DFT results

With LDA, we obtain for monoclinic AsBi5Po6Se3 in Cm, #8 (remark: doubtful: it includes the strain energy of another functional's geometry) a mixing enthalpy with respect to R-3m Po2As2Se and R-3m Po2Bi2Se of 13.93 meV atom⁻¹.
With HSE06+D3(BJ), we obtain for monoclinic As4Bi2Po6Se3 in C2/m, #12 (remark: doubtful: it includes the strain energy of another functional's geometry) a mixing enthalpy with respect to R-3m Po2As2Se and R-3m Po2Bi2Se of 24.79 meV atom⁻¹.
With rev-vdW-DF2, we obtain for Po6Bi4As2Se3 in C2/m a mixing enthalpy with respect to R-3m Po2As2Se and R-3m Po2Bi2Se of 15.42 meV atom⁻¹.